Computed values

1. ordered GaAs0.8P0.2 (Imm2, No. 44): GGA-PBEsol (remark: without LO-TO splitting) top optical phonon 353 cm⁻¹
2. KYSeTe (R3m): HSE computed band gap 2.2 eV
3. LiIrS2 (P-3m1): RPA@r²SCAN energy of formation -0.9 eV per atom
4. ordered Ni2Si0.5Ge0.5 (Imma, No. 74): HSE density of states within about 0.4 eV of the Fermi level 0.183 states/eV per atom
5. Mg2Ga3AlO8 (R3m): r²SCAN+rVV10 hole mass (harmonic mean over directions) 1.470 m_e
6. InAl4As4Sb (R3m), on the lattice of InAl4P4Sb: HSE computed band gap 1.2 eV
7. SSeSi (I212121, No. 24): PET-OMAD-S (machine-learned potential) energy of formation -0.5 eV per atom
8. Rb2HfF4Cl2 (C2/m): r²SCAN+D3(BJ) (remark: doubtful) hole mass (harmonic mean over directions) 5.824 m_e
9. AgCuO2 (Pmna, No. 53): HSE (remark: doubtful: the run may have ended in a false, metastable or unconverged electronic or spin state) density of states within about 0.2 eV of the Fermi level 0.298 states/eV per atom
10. TiPS (Immm): r²SCAN volume 15 Å³ per atom
11. BrCs2I5MnSr (I4mm, No. 107): r²SCAN volume 44 Å³ per atom
12. CaRuCuSi2 (I-4m2): HSE bulk modulus 117 GPa